- tetragonal Al₂TeSe₄ [I4/m]: HSE06+D3 net magnetization 0.0 μB/atom
- trigonal Ba₇O₆ [P3̄m1]: r2SCAN+rVV10 net magnetization 0.0 μB/atom
- hexagonal Re₂Mo₂CN [P6̄m2]: r2SCAN net magnetization 0.0 μB/atom
- monoclinic Ti₂HfGeO₈ [C2]: r2SCAN net magnetization 0.0 μB/atom